Simulation summary

When SiI2 on the silicon-terminated IrSi(011) surface, Miller index referred to axes b < a < c is calculated with detailed balance with unit sticking on RPBE//rev-vdW-DF2 (remark: the same calculation in rev-vdW-DF2 missed its lab check on binding energies), the log10 of the desorption rate constant in s⁻¹ (200 °C) is -6.5, the log10 of the desorption rate constant in s⁻¹ (300 °C) is -2.3 and the log10 of the desorption rate constant in s⁻¹ (400 °C) is 0.6.
When an O atom (neighbours Ga at 1.90 Å (which has 4 O), In at 2.27 Å (6 O), In at 2.37 Å (4 O), In at 2.40 Å (5 O); 3.03 Å from the defect) at an O vacancy (charge +1; the missing O was bonded to 3 In and 1 Ga; nearest metals In at 1.9 Å, Ga at 2.0 Å, In at 2.7 Å, In at 2.7 Å and In at 3.6 Å) in non-crystalline In–Ga–Zn oxide with [In]:[Ga]:[Zn] = 3:1:1 is calculated with HSE06 on r²SCAN geometries (remark: not checked against measurements; a learned potential made the glass; this form is never the stable one in HSE06), the isotropic ¹⁷O hyperfine coupling is -57.1 MHz, the principal ¹⁷O hyperfine value (smallest in size) is -45.6 MHz, the principal ¹⁷O hyperfine value (middle in size) is -45.8 MHz and the principal ¹⁷O hyperfine value (largest in size) is -79.8 MHz.
We ran r²SCAN ΔSCF on r²SCAN+rVV10 geometries on an S atom (bonded to 3 Ir of the surface) of reacted COS (split into CO (on Ir) and S (on Ir)) on Ir(111) (clean surface) (at a coverage of 0.98/nm²) (remark: not checked against measurements; other products may be lower) and found that its core-level S 2p3/2 binding-energy shift (relative to S bonded to C in gaseous COS, after adding the adsorbate-free surface's work function) is -3.14 eV, its initial-state part of the S 2p3/2 shift (relative to S bonded to C in gaseous COS, after adding the adsorbate-free surface's work function) is 1.19 eV and its final-state (screening) part of the S 2p3/2 shift (relative to S bonded to C in gaseous COS, after adding the adsorbate-free surface's work function) is -4.33 eV.
When CH3N(CH)CH2CN(CH3)CH3* + O* → CH3N(C)CH2CN(CH3)CH3* + OH* on Ni(111) is calculated with harmonic transition-state theory on optB88-vdW//rev-vdW-DF2 (remark: the same calculation in rev-vdW-DF2 missed its lab check on barriers; a lower path, on which other bonds change too, may exist), the log10 of the forward rate constant in s⁻¹ (200 °C, per site at unit coverages) is 2.7, the log10 of the forward rate constant in s⁻¹ (300 °C, per site at unit coverages) is 4.7, the log10 of the forward rate constant in s⁻¹ (400 °C, per site at unit coverages) is 6.0 and the log10 of the backward rate constant in s⁻¹ (300 °C, per site at unit coverages) is 1.4.
When the removal of one surface atom as InF3(g) on fluorinated bixbyite In2O3(111) slab with 3.4 F_bridge per nm² plus 0.6 adsorbed HF per nm² (surface area of 1.78 nm² per cell) is calculated with HSE06//r²SCAN+rVV10 (remark: not checked against measurements; an upper bound), the removal energy (at the easiest site found, with any ligands taken from the surface) is 5.55 eV.
When an MFM capacitor at V = 0 (film: Pca21 Hf0.5Zr0.5O2 (111), both electrodes: MoN (0001) with Mo termination) (6 cation layers thick, ordered alloy, NiAs-type MoN strained to match the film, abrupt interfaces, single domain, polarization relative to cubic fluorite) is calculated with TASK on r²SCAN+rVV10 geometries (remark: not checked against measurements; the electrode is strained by up to 5.4%), the out-of-plane electric field in the film (negative if it opposes the polarization) is -2.0 MV/cm.
We ran scalar-relativistic MP2 on an isolated pair of neutral B and Ga atoms (lowest electronic state found, relative to the separate atoms) (remark: not checked against measurements) and found that its interaction energy (0.35 Å apart) is 885.8 eV, its interaction energy (0.4 Å apart) is 642.5 eV, its interaction energy (0.45 Å apart) is 470.4 eV, its interaction energy (0.5 Å apart) is 344.6 eV, its interaction energy (0.6 Å apart) is 188.4 eV and its interaction energy (0.7 Å apart) is 109.3 eV.
We ran transition-state theory on r²SCAN+rVV10 on MoO2Cl2 adsorbed on a full inhibitor layer of bis(dimethylamino)dimethylsilane (bound by SiMe2(NMe2)2 + H* → SiC4H12N* + C2H7N; 1.8 per nm²), less one molecule per cell, on OH-terminated amorphous Al2O3 (7.2 OH nm⁻²) (A = 1.11 nm² per cell) (remark: not checked against measurements; one patch of a glass that a learned potential made; the slab has a lower form; with estimated vibrations) and found that its Arrhenius activation energy of molecular desorption (400 °C) is 1.42 eV, its log10 of the prefactor of molecular desorption in s⁻¹ (400 °C) is 17.7, its log10 of the rate constant of molecular desorption in s⁻¹ (250 °C) is 4.0, its log10 of the rate constant of molecular desorption in s⁻¹ (400 °C) is 7.1 and its log10 of the rate constant of molecular desorption in s⁻¹ (550 °C) is 9.0.
We ran HSE06 on r²SCAN geometries on a Ga atom (with a share of the trapped electrons; neighbours O at 1.87, 1.89 and 1.93 Å; nearest metal In at 2.67 Å; 3.57 Å from the defect) at interstitial H (charge -1; as a hydroxyl; nearest metals Ga at 2.4 Å, In at 2.5 Å, Zn at 2.6 Å, In at 2.6 Å and Ga at 3.5 Å) in amorphous InGaZnO4 cooled from the melt at 3 K/ps (remark: such values missed their lab check; a learned potential made the glass; metals trap two of the electrons, and in HSE06 such forms are almost never as stable as charge +1; includes a lasting rearrangement of the glass) and found that its quadrupole coupling C_Q of ⁷¹Ga is 16.1 MHz and its field-gradient asymmetry η is 0.65.
When trivalent Si center back-bonded to two Si atoms and one O atom near the interface of Si(001)/SiO2/HfO2 (0.5 Å into the Si from interface 4, the lower (001) face of Si against SiO2, total charge 0, reaction: among the atoms of Si-H + HF, a step that breaks Si-H, O-H and Hf-F and forms Si-F, Hf-H and H-H) is calculated with HSE06 (remark: one path at one site in one model; a more direct path may be much lower; not checked against measurements), the energy of the transition state relative to the neutral passivated site alone and HF in the gas is 1.28 eV.
We ran HSE06 on the oxygen–zirconium complex (O_i–Zr_Si) in alpha-quartz silicon(IV) oxide in P3221, #154 (charge +2, spin 1, about C1 symmetry, nucleus: Si with 4 O at 1.56 to 1.91 Å, 2.76 Å from the atom with the most spin) (remark: the isotropic part lacks core polarization) and found that its principal ²⁹Si hyperfine value (smallest in size) is -7.71 MHz, its principal ²⁹Si hyperfine value (middle in size) is -7.87 MHz and its principal ²⁹Si hyperfine value (largest in size) is -16.1 MHz.
When the surface reaction cyclo[CH2CH2CH2CH2CH2CH](ads) → cyclo[CH2CH2CH2CH2CHCH](ads) + H(ads) on Ru(10-15) is calculated with rev-vdW-DF2 (remark: this method missed its lab check), the activation barrier from the adsorbed reactant is 0.10 eV.
When an isolated Sr⁰–Au⁰ atom pair (unrestricted formalism, lowest electronic state obtained) is calculated with scalar-relativistic r²SCAN, the expectation value of S² (2.4 Å apart) is 0.75.
When an isolated Si⁰–Se⁰ atom pair (pair energy minus the sum of the isolated-atom energies, lowest state found) is calculated with scalar-relativistic CCSD(T) (remark: not checked against measurements), the interaction energy (0.2 Å apart) is 9028.3 eV, the interaction energy (0.25 Å apart) is 5638.9 eV, the interaction energy (0.3 Å apart) is 3663.0 eV, the interaction energy (0.35 Å apart) is 2480.6 eV, the interaction energy (0.4 Å apart) is 1752.6 eV and the interaction energy (0.45 Å apart) is 1286.3 eV.
We ran ωB97M-V//PBE0-D3(BJ) on the gas-phase reaction RhCp(CO)2 + NH3 → Rh(NH2)(CO)2 + CpH (remark: not checked against measurements; the saddle lies below the separated products; the barrier from the reactants' complex may be much higher) and found that its activation enthalpy at 298 K (one step, from separated reactants) is 134.0 kJ/mol, its Gibbs energy of activation at 298 K and 1 bar (one step, from separated reactants) is 179 kJ/mol, its Gibbs energy of activation at 500 K and 1 bar (one step, from separated reactants) is 210 kJ/mol and its Gibbs energy of activation at 700 K and 1 bar (one step, from separated reactants) is 241 kJ/mol.
When SiH adsorbed on Si-terminated C54-TiSi2(111) precovered with 17.6 Si per nm² (1.36 nm² cell) is calculated with rev-vdW-DF2 (remark: the surface itself rearranges; the layer rearranges into a lower form than its reference; an adsorbed state may be short-lived; the layer has a lower arrangement that the search missed; the search may have missed a lower arrangement of the layer), the shortest bond from adsorbate Si to surface Si is 2.35 Å and the Si-H bond length within the adsorbate is 1.50 Å.
We ran ωB97X-D3(BJ) on gaseous Co(CO)2(NO)(OH2)⁺ (doublet, cation of: aquadicarbonyl(nitrosyl)cobalt) and found that its lowest Hirshfeld spin population on one carbonyl ligand is 0.00, its highest Hirshfeld spin population on one carbonyl ligand is 0.01, its Hirshfeld spin population on the nitrosyl ligand is -0.84 and its Hirshfeld spin population on the aqua ligand is 0.04.
When a hafnium-for-germanium substitution (HfGe) in alpha-germanium(II) telluride in R3m, #160 is calculated with r²SCAN+rVV10, the distance from the Hf atom to its nearest neighbour, Te (charge +2) is 2.91 Å and the displacement of the Hf atom from the lattice site (charge +2) is 0.42 Å.
When the reaction Ru(chd)(CO)3 → Ru(chd)(CO)2* + CO* (Ru(chd)(CO)3 = tricarbonyl(1,3-cyclohexadiene)ruthenium) at a full inhibitor layer of pyridine (bound by pyridine → C5H4N* + ½ H2; 4.5 per nm²), less one molecule per cell, on bare TiN(100) (1.78 nm² cell, gas at 10 Pa) is calculated with transition-state theory on r²SCAN+rVV10 (remark: not checked against measurements; the product can fall back, so it assumes a further step that takes 1 s; with estimated vibrations), the log10 of the net rate per site in s⁻¹, ignoring competing reactions (150 °C) is -17.1, the log10 of the net rate per site in s⁻¹, ignoring competing reactions (250 °C) is -16.8 and the log10 of the net rate per site in s⁻¹, ignoring competing reactions (350 °C) is -16.5.
We ran ωB97X-D3(BJ) on gaseous FeOCl⁺ (quintet, cation of: chlorooxoiron) and found that its Fe-O distance is 1.558 Å, its Fe-Cl distance is 2.023 Å and its Cl-Fe-O angle is 108 degrees.
When an interstitial Cu in fluorinated silica glass (SiOF) containing 7% F (charge state +1, EF at midgap, averaged over the lowest-energy site of each cell) is calculated with HSE06 on r²SCAN geometries (remark: not checked against measurements; the glass is a bond-switching model), the solution energy (against a free Cu atom) is -1.58 eV.
When the second transition state in the aqueous cleavage of the Si-O bond of Si(CH3)3-OSi(OH)3 (a cluster model of a silylated oxide or low-k film) by HF with acetic acid (3 further explicit waters, etchant at 1 mol/L, its parts already together, associative path; at this point: Si-O breaks and 3 H transfers) is calculated with B3LYP-D4/C-PCM, the Si-O distance (bond to the leaving group) is 2.081 Å and the magnitude of the imaginary frequency is 348 cm-1.
We ran HSE06 on polar orthorhombic (space group No. 29) HfO2 co-substituted with La (3.12% of cation sites) and Gd (3.12% of cation sites) plus compensating O-site vacancies (1.56% of O sites) (zero external stress, one Hf30LaGdO63 SQS supercell, one domain, index 1 for the long axis and 3 for the polar axis, pointing along P relative to fluorite) (remark: not checked against measurements) and found that its piezoelectric constant e33 is -1.38 C/m², its piezoelectric constant e31 is -1.74 C/m², its piezoelectric constant e32 is -1.53 C/m², its piezoelectric constant e15 is -0.30 C/m² and its piezoelectric constant e24 is 0.49 C/m².
When Hf(NMe2)4 adsorbed on bare Ta(110) (coverage 0.81 per nm², intact) is calculated with r²SCAN+rVV10 (remark: this method missed its lab check), the adsorption energy (negative if bound) is -3.52 eV.